First-principles data

r2SCAN on HSE06 geometries predicts that Zr-site Mn in monoclinic ZrO2 (charge -2, spin 5/2, about C1 symmetry, nucleus: O with 2 Zr at 1.98 to 2.01 Å and 1 Mn at 2.24 Å, 2.24 Å from the atom with the most spin) (remark: in a test radical the isotropic part was over 25% off the all-electron value) has an isotropic ¹⁷O HFCC of -7.74 MHz and a uniaxial hyperfine constant b of the oxygen-17 nucleus (A∥ = a + 2b) of -1.37 MHz.

TASK gives an N vacancy with added F near the interface of Si3N4 on the polar faces of Al0.25Ga0.75N (1.2 Å into a-Si3N4 from interface 1, where Si3N4 meets the metal-polar (0001) face of Al0.25Ga0.75N) (remark: one site in one model; the same calculation in HSE06 missed its lab check) a defect transition level (+2/0) above E_V of Al0.25Ga0.75N of 2.20 eV.

HSE06-D3(BJ)//r2SCAN+rVV10 gives the etch step (*NH)2(*O)Si(OH) + HF(g) + H2O(g) → (*NH)(*O)SiF(OH) + *NH2 + H2O(g) (HF breaking the Si-N back bond, with H2O as the proton's relay) on amorphous Si2N2O with 1.7 NH2, 3.4 OH and 3.4 NH per nm² (at the Si that starts bonded to O at 1.62, O at 1.66, N at 1.70 and N at 1.73 Å, whose 1.73 Å bond breaks, 1.18 nm² cell) (remark: not checked against measurements; one patch of a glass that a learned potential made; one site of one small amorphous model; the surface is metastable, as it has a lower form) a simultaneous adsorption energy of both reactant molecules (below zero when bound) of -1.54 eV.

r2SCAN+rVV10 gives a shorted capacitor of polar (Pca21) Hf0.5Zr0.5O2 (111) between Ir(111) electrodes (6 cation planes thick, ordered alloy, fcc Ir strained to fit the film, abrupt single-domain model, polarization counted from cubic fluorite, polarized from bottom to top, with one O vacancy in the outermost layer at the bottom interface, one per 45 Å², neutral cell, planes counted from the interface that the polarization points away from) (remark: not checked against measurements) a DOS at the Fermi level in cation layer 1 of 0.072 per eV per cation, a DOS at the Fermi level in cation layer 2 of 0.0043 per eV per cation, a DOS at the Fermi level in cation layer 3 of 0.00023 per eV per cation, a DOS at the Fermi level in cation layer 4 of 0.00022 per eV per cation, a DOS at the Fermi level in cation layer 5 of 0.0041 per eV per cation and a DOS at the Fermi level in cation layer 6 of 0.068 per eV per cation.

hybrid DFT (HSE06) gives La-site Co in hexagonal La2O3 (P-3m1) (charge +3, spin 5/2, about Cs symmetry, nucleus: O with 1 Co at 1.83 Å and 3 La at 2.40 to 2.44 Å, 1.83 Å from the atom with the most spin) (remark: a lower, rearranged state exists) an isotropic ¹⁷O HFCC of -13.7 MHz, a uniaxial hyperfine constant b of the oxygen-17 nucleus (A∥ = a + 2b) of -5.05 MHz, a ¹⁷O quadrupole coupling constant of -3.57 MHz, an EFG asymmetry parameter η of 0.00, a Voronoi spin population of the atom of 0.339 electrons and a N_s↑ − N_s↓ in the atom's PAW sphere of 0.010 electrons.

DFT (r2SCAN) predicts that a B vacancy defect in BN (F-43m) (total spin moment of 2 μB in the +1 charge state and 3 μB in the 0 charge state, with a metastable structure in the +1 charge state) (remark: may be a broken-symmetry spin state; one charge would lose its carrier to a band; such values missed their lab check) has a reorganization energy in charge state +1, from the optimized geometry of charge state 0 of 0.23 eV, a S (q = +1, from the q = 0 geometry) of 1.9, a ħΩ (charge +1, +1/0 configuration coordinate) of 86 meV, a reorganization energy in charge state 0, from the optimized geometry of charge state +1 of 0.24 eV, a S (q = 0, from the q = +1 geometry) of 1.9 and a ħΩ (charge 0, +1/0 configuration coordinate) of 92 meV.

HSE06 ΔSCF on r2SCAN geometries predicts that an O atom (neighbours Zn at 1.94 Å (which has 4 O), Zn at 2.03 Å (3 O), In at 2.11 Å (5 O), Zn at 2.22 Å (5 O); 3.25 Å from the defect) at an O vacancy (charge 0; the missing O was bonded to 3 In and 2 Zn; nearest metals Zn at 1.6 Å, In at 1.9 Å, In at 2.4 Å, Zn at 2.4 Å and In at 2.7 Å) in amorphous indium zinc oxide with an atomic In:Zn ratio of 1:2 (remark: not checked against measurements; a learned potential made the glass; includes a lasting rearrangement of the glass) has an O 1s core-level binding energy shift relative to the O average in the defect-free film of -0.43 eV.

binary-encounter-Bethe (BEB) theory on G0W0 levels//ωB97X-D3(BJ) predicts that gaseous InF3 (name: indium trifluoride) (remark: not checked against measurements) has a total cross section for ionization by electron impact at 200 eV of 6.97 Å², a total cross section for ionization by electron impact at 500 eV of 4.72 Å² and a total cross section for ionization by electron impact at 1000 eV of 3.04 Å².

ωB97X-D3(BJ) gives the gas-phase protolysis Ru(CH3)Cp(CO)2 + HCOOH → Ru(HCOO)(CH3)(CO)2 + CpH a r_Ru–O (new bond in product 1) of 2.15 Å, a MBO of the newly formed Ru–O bond in product 1 of 0.77, a Hirshfeld partial charge on the Ru atom of the first product of 0.44 e, an interatomic distance R(H-C) of the newly created bond in the second product of 1.11 Å and a BO_Mayer(H–C) of the new bond in product 2 of 0.92.

rev-vdW-DF2 gives SiCH3(ads) → CH3(ads) + Si(ads) on the Pt(111) surface a C–Si distance in the transition state, breaking bond of 2.19 Å, an imaginary frequency of the transition state (magnitude, rigid slab) of 268 cm-1, a net adsorbate charge at the transition state from Bader analysis of 1.17 e and a zero-point energy correction to the forward activation energy of -0.05 eV.

DFT (r2SCAN) gives an O atom (bonded to 3 In and 1 Ga; 3.29 Å from the defect) at an O vacancy (charge 0; the missing O was bonded to 1 In, 1 Ga and 1 Zn; nearest metals Zn at 1.5 Å, In at 1.6 Å, Ga at 2.6 Å, Ga at 3.3 Å and In at 3.7 Å) in amorphous InGaZnO4 (cooled at 3 K/ps) (remark: not checked against measurements; a learned potential made the glass; with the core hole its sign may differ) an O 1s binding energy shift without final-state effects, relative to the O average in the defect-free film of -0.24 eV and a change in the atom's initial-state O 1s binding energy on introducing the defect of -0.04 eV.

DD-r2SCAN gives Mg on In's site next to Zn on In's site in bixbyite In2O3 (Ia-3) (in its lowest form at each charge) (remark: not checked against measurements) an algebraically smallest eigenvalue of P_ij, the elastic dipole tensor, in the 0 charge state (positive if the crystal expands) of -13.0 eV, an intermediate principal elastic dipole component, charge 0 (sign convention: positive = expansive) of -8.0 eV and an elastic dipole tensor, max. principal value (q = 0, > 0 for expansion) of -4.4 eV.